## TaB2 [P6/mmm], O hopping between interstitial positions, in the fastest direction, within the (001) plane
PBEsol + harmonic transition-state theory on rescaled r²SCAN geometries and vibrations results
remark: not checked against measurements; the real crystal is probably full of vacancies, unlike this ideal one; a lower path may have been missed; most of the impurity would be trapped at vacancies, so a measured diffusivity would be lower
log10 of the diffusion coefficient in m²/s at 100 °C: -17.9
log10 of the diffusion coefficient in m²/s at 400 °C: -13.0
log10 of the diffusion coefficient in m²/s at 800 °C: -10.7
diffusion Ea (local Arrhenius slope, 400 °C): 0.82 eV
common logarithm of the diffusion frequency factor D₀ in m²/s at 400 °C: -6.9

## Rh_Ni substitutional defect 0.7 Å beneath the Ni-terminated (100) surface of δ-Ni2Si, axes b < a < c
RPBE on rescaled rev-vdW-DF2 geometries results
remark: the same calculation in rev-vdW-DF2 missed its lab check on pure metals; the clean slab may be magnetic
substitution energy of Rh for Ni relative to solid Rh and ferromagnetic bulk Ni: -0.25 eV

## uncovered (0001) surface of the hexagonal phase of La2O3, ordered monolayer of the sulfonic acid C12H26O3S (R-SO3H → RSO3* + H*, R = dodecyl, H* on a surface anion), 2.99 molecules per nm², 2 per cell
rev-vdW-DF2 results
remark: this kind of calculation missed its lab check; includes a rearrangement of the surface
z_max(molecules) − z_max(uncoated surface), excluding H atoms: 10.7 Å

## conversion of adsorbed CH3CH2I to adsorbed CH2CH2I plus adsorbed hydrogen on Rh(111) covered beforehand by 1.3 hfac per nm², 1.57 nm² cell, hfac: hexafluoroacetylacetonate
harmonic transition-state theory on rev-vdW-DF2 results
remark: this method missed its lab check on clean surfaces' barriers; further bonds break past the saddle
log10 of the rate constant of the forward reaction in s⁻¹ at 200 °C: 5.9
log10 of the rate constant of the forward reaction in s⁻¹ at 300 °C: 7.1
log10 of the rate constant of the forward reaction in s⁻¹ at 400 °C: 7.9

## bare Pt(111), reaction Pt(MeCp)Me3 → C9H15Pt* + H* (dissociative adsorption), 1.07 nm² cell
transition-state theory on rev-vdW-DF2//r²SCAN+rVV10 results
remark: r2SCAN+rVV10 missed its lab check on barriers; a more strongly bound state lies off this path; its electronic state is in doubt
common logarithm of the rate constant in s⁻¹ for the adsorbed reactant to cross the barrier at 100 °C: 3.8
common logarithm of the rate constant in s⁻¹ for the adsorbed reactant to cross the barrier at 200 °C: 5.7
common logarithm of the rate constant in s⁻¹ for the adsorbed reactant to cross the barrier at 300 °C: 6.9
common logarithm of the rate constant in s⁻¹ for the adsorbed reactant to cross the barrier at 400 °C: 7.8

## Ag [Fm-3m], interstitial N, under 1 bar of N2, if no compound forms
r²SCAN results
remark: this method missed its lab check on heats of solution
base-10 logarithm of the solid solubility of nitrogen at 100 °C in atoms per matrix atom: -47.0
base-10 logarithm of the solid solubility of nitrogen at 400 °C in atoms per matrix atom: -27.9
base-10 logarithm of the solid solubility of nitrogen at 800 °C in atoms per matrix atom: -18.9

## reaction Al(CH3)2Cl* → Al(CH3)Cl* + CH3* on Al-terminated RuAl(100) precovered with 1.9 chd per nm², 1.61 nm² cell, chd: 1,3-cyclohexadiene
r²SCAN+rVV10//rev-vdW-DF2 results
remark: the same calculation in rev-vdW-DF2 missed its lab check on clean surfaces' barriers
activation energy from the adsorbed reactant: 1.15 eV
ETS − E(gas-phase reactant): -0.89 eV

## reactant complex of the gas-phase insertion TaH3Cp2 + SiHCl → TaH2(SiH2Cl)Cp2, singlet
ωB97X-D3(BJ) results
scissile Ta–H bond distance: 1.83 Å
Mayer bond order for the tantalum–hydrogen bond that undergoes cleavage in the reaction: 0.51
Ta-Si bond distance (bond that forms during the reaction): 3.40 Å
Mayer bond order of the Ta–Si bond formed in the reaction: 0.26
Si-H bond distance (bond that forms during the reaction): 1.66 Å
Mayer bond order of the Si–H bond formed in the reaction: 0.42